Formula & System & Theory & Remark & Result \\
\hline
unmodified cobalt (0001) & ordered monolayer of the carboxylic acid C13H23F3O2 (R-COOH → RCOO* + ½ H2, R = 12,12,12-trifluorododecyl), coverage 3.81 molecules nm⁻², 1 per surface cell & r2SCAN+rVV10 on rev-vdW-DF2 geometries & not checked against measurements; uncertain by about 0.2 μB & spin moment change Δms of the FM slab on coating 0.4 μB per molecule \\
AlSb(110) surface without adsorbates & reaction Si2H6(g) → SiH3* + SiH3* (dissociative adsorption; SiH3 goes to the Sb atom and SiH3 to the Al atom) at two bonded surface atoms (bare Al and bare Sb), lateral cell area of 1.61 nm² & r2SCAN+rVV10 & this method missed its lab check on barriers & activation energy from the adsorbed state 1.43 eV; TS energy vs. separated reactants 0.76 eV; activation energy for the back reaction 1.62 eV; overall activation energy, largest rise from any state to a later one 1.43 eV \\